Simulation summary

Formula, Symmetry, Functional, Result
RbMnRu2O8, P-1, DFT-r2SCAN, energy separation to the next valence band of the same spin 0.10 eV
K3Sc2NpS6, C2/m, DFT-r2SCAN, energy separation to the next valence band of the same spin 0.12 eV
LiY2MoO6, P2_1/c, r2SCAN+U, energy separation to the next valence band of the same spin 0.00 eV
Ba2PbNpO6, C2/m, DFT-r2SCAN, energy separation to the next valence band of the same spin 0.03 eV
CeNpN2Te, I4mm, DFT-r2SCAN, energy separation to the next valence band of the same spin 0.15 eV
Li3Al2VO6, C2/m, r2SCAN+U, energy separation to the next valence band of the same spin 0.10 eV
Tl2LaCeSe4, P2/m, r2SCAN+rVV10, energy separation to the next valence band of the same spin 0.60 eV; ΔE to VB top of opposite spin 0.59 eV
double perovskite Sr2CuIrO6, -, DFT-r2SCAN, energy separation to the next valence band of the same spin 0.17 eV
CuTi2O5, C2/c, DFT-r2SCAN, energy separation to the next valence band of the same spin 0.44 eV
Ra2CuAmO6, I4/mmm, DFT-r2SCAN, energy separation to the next valence band of the same spin 0.03 eV
NiV2O4(SeO3)2, P-1, r2SCAN+U, energy separation to the next valence band of the same spin 0.16 eV
CsNpPo2, P6_3/mmc, r2SCAN+rVV10, energy separation to the next valence band of the same spin 0.00 eV
CaPtGeO6, P-31c, DFT-r2SCAN, energy separation to the next valence band of the same spin 0.24 eV
Mg2MnSbO6, P1, r2SCAN+U, energy separation to the next valence band of the same spin 0.94 eV
Pb2AcFeO6, R3, r2SCAN+U, energy separation to the next valence band of the same spin 0.07 eV
PaBr2Cl2, Cmmm, r2SCAN+rVV10, energy separation to the next valence band of the same spin 2.49 eV